Simulation summary

Q: What does HSE06+D3(BJ) give for PS₂ in P3̄m1, #164?
A: The V/N is 16.6 Å^3/atom.